DFT results

r²SCAN predicts that orthorhombic barium silicide (space group Pnma, No. 62) (at 600 K) has a median mean free path Λ of thermal energy carriers of 16 nm, a median speed of heat-carrying phonons of 2.2 km s⁻¹ and a median relaxation time τ of the heat carriers of 7.2 ps. r2SCAN+rVV10 gives In8As7P (space group F-43m, No. 216) (at 300 K) a median mean free path Λ of thermal energy carriers of 560 nm, a median speed of heat-carrying phonons of 2.3 km s⁻¹ and a median relaxation time τ of the heat carriers of 290 ps. r²SCAN predicts that MgTeO4 (space group Cmmm, No. 65) (at 300 K) has a median mean free path Λ of thermal energy carriers of 63 nm, a median speed of heat-carrying phonons of 4.1 km s⁻¹ and a median relaxation time τ of the heat carriers of 15 ps. r²SCAN predicts that wolfram (space group Pm-3n, No. 223) (at 600 K) has a median mean free path Λ of thermal energy carriers of 56 nm, a median speed of heat-carrying phonons of 2.3 km s⁻¹ and a median relaxation time τ of the heat carriers of 24 ps. r2SCAN+U predicts that Mg2NbMoO6 (space group R3, No. 146) (at 600 K) has a median mean free path Λ of thermal energy carriers of 20 nm, a median speed of heat-carrying phonons of 3.9 km s⁻¹ and a median relaxation time τ of the heat carriers of 4.1 ps. r²SCAN gives GeSi2As4 (space group I-42m, No. 121) (at 300 K) a median mean free path Λ of thermal energy carriers of 90 nm, a median speed of heat-carrying phonons of 2.3 km s⁻¹ and a median relaxation time τ of the heat carriers of 38 ps. r²SCAN predicts that CuFe2Rh3S8 (space group R3m, No. 160) (at 300 K) has a median mean free path Λ of thermal energy carriers of 130 nm, a median speed of heat-carrying phonons of 2.9 km s⁻¹ and a median relaxation time τ of the heat carriers of 33 ps. r2SCAN+rVV10 predicts that GeSi2As3 (space group C2/m, No. 12) (at 300 K) has a median mean free path Λ of thermal energy carriers of 120 nm, a median speed of heat-carrying phonons of 2.3 km s⁻¹ and a median relaxation time τ of the heat carriers of 42 ps. r²SCAN gives CaTi4O9 (space group P4/n, No. 85) (at 600 K) a median mean free path Λ of thermal energy carriers of 8.4 nm, a median speed of heat-carrying phonons of 2.8 km s⁻¹ and a median relaxation time τ of the heat carriers of 2.7 ps. r2SCAN+U predicts that BaCr(PO4)2 (space group C2/m, No. 12) (at 300 K) has a median mean free path Λ of thermal energy carriers of 5.6 nm, a median speed of heat-carrying phonons of 2.8 km s⁻¹ and a median relaxation time τ of the heat carriers of 2.4 ps. r2SCAN+U gives CaFe3O5 (space group Cmcm, No. 63) (at 300 K) a median mean free path Λ of thermal energy carriers of 21 nm, a median speed of heat-carrying phonons of 3.5 km s⁻¹ and a median relaxation time τ of the heat carriers of 5.3 ps. r2SCAN+rVV10 predicts that SrY2Se4 (space group Cmcm) (at 300 K) has a median mean free path Λ of thermal energy carriers of 9.3 nm, a median speed of heat-carrying phonons of 1.8 km s⁻¹ and a median relaxation time τ of the heat carriers of 5.2 ps. r²SCAN gives Na5InS4 (space group P21/m, No. 11) (at 300 K) a median mean free path Λ of thermal energy carriers of 8.8 nm, a median speed of heat-carrying phonons of 2.3 km s⁻¹ and a median relaxation time τ of the heat carriers of 3.6 ps. r2SCAN+rVV10 predicts that SiAsSe3 (space group R-3, No. 148) (at 300 K) has a median mean free path Λ of thermal energy carriers of 25 nm, a median speed of heat-carrying phonons of 2.1 km s⁻¹ and a median relaxation time τ of the heat carriers of 9.4 ps. r²SCAN gives rhombohedral tetraaluminium tricarbide (at 600 K) a median mean free path Λ of thermal energy carriers of 17 nm, a median speed of heat-carrying phonons of 5.5 km s⁻¹ and a median relaxation time τ of the heat carriers of 2.9 ps. r²SCAN predicts that X2-scandium monosilicate (space group C2/c, No. 15) (at 600 K) has a median mean free path Λ of thermal energy carriers of 8.7 nm, a median speed of heat-carrying phonons of 4.0 km s⁻¹ and a median relaxation time τ of the heat carriers of 2.2 ps. r²SCAN gives Cu6TaVS8 (space group P-4m2, No. 115) (at 300 K) a median mean free path Λ of thermal energy carriers of 96 nm, a median speed of heat-carrying phonons of 2.1 km s⁻¹ and a median relaxation time τ of the heat carriers of 33 ps. r2SCAN+rVV10 predicts that samarium tribromide (space group Cmcm, No. 63) (at 300 K) has a median mean free path Λ of thermal energy carriers of 14 nm, a median speed of heat-carrying phonons of 1.6 km s⁻¹ and a median relaxation time τ of the heat carriers of 8.3 ps. r²SCAN gives AlN (space group R3m) (at 300 K) a median mean free path Λ of thermal energy carriers of 170 nm, a median speed of heat-carrying phonons of 6.0 km s⁻¹ and a median relaxation time τ of the heat carriers of 28 ps. r²SCAN gives bismuth sesquioxide (space group P21/c, No. 14) (at 300 K) a median mean free path Λ of thermal energy carriers of 12 nm, a median speed of heat-carrying phonons of 1.5 km s⁻¹ and a median relaxation time τ of the heat carriers of 7.7 ps. r²SCAN predicts that Mn2ZrS4 (space group P4122) (at 300 K) has a median mean free path Λ of thermal energy carriers of 92 nm, a median speed of heat-carrying phonons of 2.7 km s⁻¹ and a median relaxation time τ of the heat carriers of 25 ps. r²SCAN gives Zr3Al4C6 (space group R-3m, No. 166) (at 600 K) a median mean free path Λ of thermal energy carriers of 15 nm, a median speed of heat-carrying phonons of 3.6 km s⁻¹ and a median relaxation time τ of the heat carriers of 4.0 ps. r²SCAN gives Y6UO12 (space group R-3, No. 148) (at 600 K) a median mean free path Λ of thermal energy carriers of 22 nm, a median speed of heat-carrying phonons of 3.2 km s⁻¹ and a median relaxation time τ of the heat carriers of 6.3 ps. r2SCAN+rVV10 gives InSiS3 (space group C2/m, No. 12) (at 300 K) a median mean free path Λ of thermal energy carriers of 8.3 nm, a median speed of heat-carrying phonons of 2.4 km s⁻¹ and a median relaxation time τ of the heat carriers of 4.0 ps. r²SCAN predicts that D0a TiCu3 (at 300 K) has a median mean free path Λ of thermal energy carriers of 13 nm, a median speed of heat-carrying phonons of 2.6 km s⁻¹ and a median relaxation time τ of the heat carriers of 4.5 ps. r²SCAN gives ScNbCo2Bi2 (space group Pmn21, No. 31) (at 300 K) a median mean free path Λ of thermal energy carriers of 70 nm, a median speed of heat-carrying phonons of 2.3 km s⁻¹ and a median relaxation time τ of the heat carriers of 28 ps. r²SCAN predicts that PrRhO3 (space group Pnma) (at 600 K) has a median mean free path Λ of thermal energy carriers of 12 nm, a median speed of heat-carrying phonons of 2.8 km s⁻¹ and a median relaxation time τ of the heat carriers of 3.7 ps. r2SCAN+U gives Ca2V3O8 (space group C2/m, No. 12) (at 600 K) a median mean free path Λ of thermal energy carriers of 14 nm, a median speed of heat-carrying phonons of 3.8 km s⁻¹ and a median relaxation time τ of the heat carriers of 2.9 ps. r²SCAN gives NaLiNb2O4 (space group P-3m1) (at 300 K) a median mean free path Λ of thermal energy carriers of 25 nm, a median speed of heat-carrying phonons of 4.2 km s⁻¹ and a median relaxation time τ of the heat carriers of 5.8 ps. r2SCAN+U predicts that Bi2AlCrO6 (space group R3, No. 146) (at 600 K) has a median mean free path Λ of thermal energy carriers of 25 nm, a median speed of heat-carrying phonons of 2.7 km s⁻¹ and a median relaxation time τ of the heat carriers of 8.0 ps. r²SCAN predicts that CuMgRhF6 (space group P42nm, No. 102) (at 300 K) has a median mean free path Λ of thermal energy carriers of 17 nm, a median speed of heat-carrying phonons of 2.4 km s⁻¹ and a median relaxation time τ of the heat carriers of 5.6 ps. r²SCAN predicts that Zn3GaCr8S16 (space group R3m) (at 600 K) has a median mean free path Λ of thermal energy carriers of 82 nm, a median speed of heat-carrying phonons of 3.3 km s⁻¹ and a median relaxation time τ of the heat carriers of 18 ps.